Computed values

r2SCAN run on Heusler-type trimanganese silicide, Si-site Zn (Zn_Si), 1 in 8 (remark: doubtful: the cells may be in different spin or electronic states, so their differences needn't come from the stated change) finished: density of states within about 0.4 eV of the Fermi energy = 0.544 states/eV per atom, spin polarisation near the Fermi level = 93.93 %, net spin magnetic moment per cell = 6 Bohr magnetons, largest atomic spin magnetic moment = 3.319 Bohr magnetons
r2SCAN run on monoclinic Cd2Hg4S3Se3 (Cm, #8), Se-site As (As_Se) (site 1 of 3), 8.33% As finished: cell parameter a = 18.62 Å, lattice constant b = 4.259 Å, lattice constant c = 8.534 Å, mean distance between the dopant and its 4 nearest neighbours = 2.543 Å, atomic volume change ΔΩ/Ω0 = -0.236 %
SevenNet-0 (machine-learned potential) run on cubic CoNi7 (Fm-3m, #225), neutral B in an interstitial position (B_i), 32-atom cell, Ni-rich finished: energy of formation = -0.2 eV
TASK run on hexagonal K6MnTe4 (P63mc, #186) finished: calculated widest gap in the density of states around EF = 3.676 eV, calculated gap between the highest occupied and lowest unoccupied levels = 3.676 eV
r2SCAN run on tantalum carbosulfide, 2D form finished: cell parameter a = 3.286 Å, separation of the outermost nuclei along the surface normal = 5.567 Å
HSE06 run on tetragonal Hf6FeNi (I4/mmm, #139), (100) surface plane, 11.2 Å film finished: density of states within about 0.2 eV of the Fermi energy = 0.686 states/eV per atom
HSE06 run on gadolinium(III) oxide, film with its surfaces parallel to the (11-20) planes, about 7 Å thick, with La for the outermost Gd finished: net magnetic moment μ = 1.4 μ_B/atom
r2SCAN run on cubic Zr2Ir6B (Fm-3m, #225), (111) surface plane, 13.9 Å film finished: density of states within about 0.2 eV of the Fermi energy = 0.437 states/eV per atom
LDA run on monoclinic ordered In2S0.5SeTe1.5 (Cm, #8), Te-site Bi (Bi_Te) (site 1 of 3), 1 in 9 finished: density of states within about 0.4 eV of the Fermi energy = 0.320 states/eV per atom
r2SCAN run on hexagonal LiYbPb (P-6m2, #187), (11-20) surface plane, 7.3 Å film finished: calculated electronic band gap = 0.0 eV
PBEsol run on trigonal TbAl2Ge2 (P-3m1, #164), (11-20) surface plane, 4.2 Å film finished: surface energy = 1.1 J m⁻²
HISS+SOC run on orthorhombic TaNb2WS8 (Pmm2, #25), S-site As (As_S) (next to 1 Nb and 2 Ta), 1 in 16 finished: density of states within about 0.4 eV of the Fermi energy = 0.339 states/eV per atom
mBEEF run on 1T-NbS2 (P-3m1), V substituting for Nb, 1 in 9 (remark: doubtful) finished: net spin magnetic moment per cell = 2.526 Bohr magnetons
PBEsol run on monoclinic ZrNbNiP (P21/m, #11) finished: density of states within about 0.4 eV of the Fermi energy = 0.737 states/eV per atom
HISS run on tetragonal CeCu2Si2 (I4/mmm, #139) (remark: doubtful: the average over energy may be far from the value at the Fermi level itself, and can even change the other way) finished: density of states within about 0.2 eV of the Fermi energy = 0.617 states/eV per atom
PBEsol run on tetragonal TiVW (P4/nmm, #129), (100) surface plane, 6.2 Å film finished: work function φ = 3.9 eV
r2SCAN run on orthorhombic Cd8La2LiZn (Pmm2, #25) finished: crystallographic density Dx = 7.463 g/cm³, mean distance to the closest neighbouring atom = 2.824 Å, cell parameter a = 4.466 Å, lattice constant b = 8.090 Å, lattice constant c = 7.694 Å, average distance between Zn and its 9 nearest neighbours = 2.869 Å
HSE03 run on tetragonal La4Ag3Cu (P4/mmm, #123), (110) surface plane, 5.2 Å film finished: density of states within about 0.2 eV of the Fermi energy = 1.243 states/eV per atom
HISS run on orthorhombic TiVO4 (Pmma, #51), (110) surface plane, 6.6 Å film finished: net magnetic moment μ = 0.2 μ_B/atom
MACE-MPA-0 (machine-learned potential) run on NiAuSn6 (C2/m) finished: ΔHf = -0.1 eV atom⁻¹
WC run on orthorhombic NaLi2Lu3Rh3Sb3 (Imm2, #44) finished: electron effective mass m* = 0.62 mₑ
LDA run on orthorhombic SrPtO3 (Cmcm, #63), neutral Pt vacancy (V_Pt), 30-atom cell, from the pure elements (remark: doubtful: it includes the strain energy of another functional's geometry) finished: energy of formation = 4.3 eV
SOGGA run on tetragonal HfAuAg (P4/mmm, #123), (110) surface plane, 5.0 Å film finished: density of states within about 0.2 eV of the Fermi energy = 0.626 states/eV per atom
r2SCAN run on orthorhombic CsMg2Cd2As3 (Pmmm, #47), Cd-site In (In_Cd), 1 in 8 (remark: doubtful) finished: substitutional energy = 0.7 eV